Simulation summary

| Compound | Space group | System | Functional | Remark | Nearest-neighbor Rh-As distance (charge state +2) [Å] | off-center displacement of Rh (charge state +2) [Å] | Nearest-neighbor Rh-As distance (charge state 0) [Å] | off-center displacement of Rh (charge state 0) [Å] |
|---|---|---|---|---|---|---|---|---|
| zinc-blende InAs | F-43m | Rh on In's site | r2SCAN+rVV10 | this charge state isn't settled | 2.39 | 0.08 | 2.38 | 0.16 |